First-principles data

| formula | space group | system | method | remark | result |
|---|---|---|---|---|---|
| matlockite-type CaFI | - | - | PBE | - | hole effective mass (harmonic mean over directions) 0.828 m0 |
| LiGaO₂ | P4/mmm | ε_[001] = +1.6%, uniaxial | LDA | - | hole effective mass (harmonic mean over directions) 1.129 m0; strain-induced change in total energy 3.240 meV atom⁻¹; uniaxial stress (+ tensile, − compressive) 8.191 GPa |
| Sr₃ZrTi₂O₉ | Cmmm | (001) biaxial strain, ε = -2.25% | r²SCAN | doubtful | hole effective mass (harmonic mean over directions) 1.211 m0 |
| Cd2HgF6 | C2/c | - | LDA | doubtful | hole effective mass (harmonic mean over directions) 5.046 m0 |
| In3Ga2P5 | R3m | - | r2SCAN+D3(BJ) | - | hole effective mass (harmonic mean over directions) 0.205 m0 |
| Pb₂HfZrO₆ | P4/mmm | keeping the Pb₂HfTiO₆ lattice | PBE | - | hole effective mass (harmonic mean over directions) 0.414 m0 |
| InAlO3 | R3c | +1% biaxial strain in the (10-10) plane, other dimensions held | LDA | doubtful | hole effective mass (harmonic mean over directions) 2.481 m0 |
| ordered Ge₀.₂₅Si₀.₇₅O₂ | C2 | (001) biaxial strain, ε = +2% | mBJ | - | hole effective mass (harmonic mean over directions) 3.323 m0 |
| In₅GaSe₆ | - | atomically thin sheet, isotropic in-plane strain of +1.5% | PBE+D3(BJ) | - | hole effective mass (harmonic mean over directions) 4.410 m0; strain-induced change in total energy 3.412 meV atom⁻¹; mean normal membrane stress (tension positive) 0.982 N/m |
| SnGe₇SSe₇ | Pm | ε_[001] = +1.5%, uniaxial | rVV10 | - | hole effective mass (harmonic mean over directions) 0.411 m0 |
| MgZn2O3 | P3m1 | -4.5% biaxial strain in the (10-10) plane | PBE | - | hole effective mass (harmonic mean over directions) 0.786 m0; strain-induced change in total energy 27.40 meV atom⁻¹; direction-averaged in-plane stress σ_ip (positive for tension) -7.569 GPa |
| Cu₄InGa₃O₈ | P-3m1 | +1.5% shear deformation between [11-20] and [0001] | PBEsol | doubtful | hole effective mass (harmonic mean over directions) 3.183 m0 |
| orthorhombic La₂Ti₂O₇ | Cmc2₁ | (001) biaxial strain, ε = -2.25% | PBE | - | hole effective mass (harmonic mean over directions) 2.961 m0; strain-induced change in total energy 8.525 meV atom⁻¹; direction-averaged in-plane stress σ_ip (positive for tension) -4.634 GPa |
| La₃ScO₆ | P3m1 | - | PBE | doubtful | hole effective mass (harmonic mean over directions) 3.970 m0 |
| Si₃CO₈ | C2 | (001) biaxial strain, ε = -0.75% | PBEsol | - | hole effective mass (harmonic mean over directions) 2.206 m0; strain-induced change in total energy 0.413 meV atom⁻¹; direction-averaged in-plane stress σ_ip (positive for tension) -0.786 GPa |
| InGa₃Se₃S | P3m1 | ε_[0001] = +1.5%, uniaxial | PBE+D3(BJ) | - | hole effective mass (harmonic mean over directions) 0.270 m0 |
| Gd₂O₂Se | P-3m1 | -3.6% axial strain along [0001] at fixed cross-section | PBE | - | hole effective mass (harmonic mean over directions) 0.678 m0; largest atomic spin magnetic moment 6.768 μB; strain-induced change in total energy 14.33 meV atom⁻¹; uniaxial stress (+ tensile, − compressive) -6.865 GPa |
| Mg₂TiSiO₆ | R3 | - | LDA | - | hole effective mass (harmonic mean over directions) 1.623 m0 |
| Cd₂TiSiO₆ | Fm-3m | - | r²SCAN | - | hole effective mass (harmonic mean over directions) 1.380 m0 |
| Mg₂Pb₃Se₅ | I4/mmm | ε_[100] = -0.8%, uniaxial | optB88-vdW | - | hole effective mass (harmonic mean over directions) 0.202 m0 |
| ScInN2 | R-3m | - | PBE | - | hole effective mass (harmonic mean over directions) 0.418 m0; arithmetic mean of the Voigt and Reuss shear moduli 100.1 GPa; polycrystalline Young's modulus (Hill) 253.3 GPa; c11 358.0 GPa; c12 104.1 GPa |
| MgZnSn₂O₆ | R3 | keeping the CdZnSn₂O₆ lattice | PBE+D3 | doubtful | hole effective mass (harmonic mean over directions) 2.695 m0 |
| Sc2Ga2Al3N7 | Cm | - | PBEsol | - | hole effective mass (harmonic mean over directions) 0.523 m0 |
| MgCdZn₂O₄ | Pmm2 | - | RPBE | doubtful | hole effective mass (harmonic mean over directions) 0.653 m0 |